Simulation summary

LAK ΔSCF on r²SCAN geometries gives an O atom (neighbours Ga at 1.80 Å (which has 3 O), Zn at 1.90 Å (4 O), In at 2.12 Å (5 O); 2.81 Å from the defect) at an O vacancy holding one H (charge +1; as H on metal; the missing O was bonded to 2 Ga and 1 Zn; nearest metals Ga at 1.8 Å, Ga at 1.9 Å, Zn at 2.6 Å, Zn at 3.0 Å and Zn at 3.2 Å) in InGaZnO4 in a low-density amorphous state at 5.24 g/cm³ (remark: not checked against measurements; a learned potential made the glass; without the cell's charged background, about 0.2 eV higher per unit of positive charge) a core-level O 1s binding-energy shift (relative to its element's mean in the defect-free film) of 0.17 eV.